Simulation summary

compound, space group, functional, result
Ga₇Y₂, "P3̄m1, no. 164", r2SCAN, states at the Fermi level 0.29 per eV per atom
MoNb₃, "P4/mmm, no. 123", r2SCAN, states at the Fermi level per eV per atom of its element (Nb 4d) 1.04; states at the Fermi level per eV per atom of its element (Mo 4d) 0.90
triclinic Na₄P₄O₁₂·4H₂O, -, r2SCAN, elastic constant (C24) 2.0 GPa; elastic constant (C25) -0.3 GPa; elastic constant (C26) -2.2 GPa; elastic constant (C34) 4.2 GPa; elastic constant (C35) -5.2 GPa; elastic constant (C36) -0.1 GPa
Rb4OBr2, I4/mmm, r²SCAN+rVV10, "electrons per atom (filled shells, Rb 4p) 6.0; band centre from the valence band top (filled shells, Rb 4p) -11.93 eV; electrons per atom (filled shells, O 2p) 5.4; band centre from the valence band top (filled shells, O 2p) -0.64 eV; electrons per atom (filled shells, Br 4p) 5.7; band centre from the valence band top (filled shells, Br 4p) -4.16 eV"
ZnIrCa₆, "Amm2, no. 38", r2SCAN, mean Bader basin volume (Ca) 22.5 Å³; mean Bader basin volume (Ir) 57.5 Å³; mean Bader basin volume (Zn) 61.1 Å³
CuTaGe₂, "P4/nmm, no. 129", r2SCAN, resistivity times mean free path along worst axis 64.5 ×10⁻¹⁶ Ω m²
CsWCl6, R-3, r²SCAN+U+rVV10, mean electron effective mass 15.00 m_e
Bi₃TeSe₆, "P2₁/m, no. 11", r²SCAN+rVV10, "electrons per atom (filled shells, Se 4p) 4.5; band centre from the Fermi level (filled shells, Se 4p) -3.06 eV"
PdLaSb, "P6₃/mmc, no. 194", r²SCAN+rVV10, states at the Fermi level 0.18 per eV per atom
CoSr₂O₃Cl, "P2₁/m, no. 11", r2SCAN, mean spins with what they induce (Co) 3.56 μB
Pd₄MgSb, "C2/m, no. 12", r2SCAN, interband ε2 (3 eV) 9.6; interband ε2 (5 eV) 5.1
Cr₃Co₃Sb₂O₁₆, "P1, no. 1", HSE06, computed least direct gap 2.19 eV; computed band gap with spin-orbit coupling 2.08 eV
AgCu₂PdSc₄, "R3̄m, no. 166", r2SCAN, "electrons per atom (filled shells, Sc 3d) 1.9; band centre from the Fermi level (filled shells, Sc 3d) -1.94 eV; electrons per atom (filled shells, Pd 4d) 9.3; band centre from the Fermi level (filled shells, Pd 4d) -3.80 eV; electrons per atom (filled shells, Cu 3d) 9.7; band centre from the Fermi level (filled shells, Cu 3d) -3.19 eV"
TiMnSe₃, "P2₁/m, no. 11", r²SCAN+rVV10, electron mass (along b) 0.56 m_e; electron mass (along c) 1.7 m_e; electron mass (normal to the bc plane) 33 m_e
nickel dioxide, "P6₃mc, no. 186", r²SCAN+U+rVV10, "electrons per atom (filled shells, Ni 3d) 7.9; band centre from the valence band top (filled shells, Ni 3d) -3.57 eV; electrons per atom (filled shells, O 2p) 4.7; band centre from the valence band top (filled shells, O 2p) -3.00 eV"
C20H18Br4Cl2I2N2O2, P-1, r²SCAN + SOC, valence spin splitting 0.00 meV; valence spin splitting coefficient α 0.00 eV Å; conduction spin splitting 0.00 meV; conduction spin splitting coefficient α 0.00 eV Å